DFT-PBEsol run on Au2SiSe3 (space group Cc) finished: hole mass (harmonic mean over directions) = 0.573 m_e, shear modulus (Hill average) = 17.01 GPa, Young's modulus (Hill average) = 42.88 GPa, Poisson's ratio (Hill average) = 0.260, longitudinal speed of sound in a polycrystal = 2.573 km/s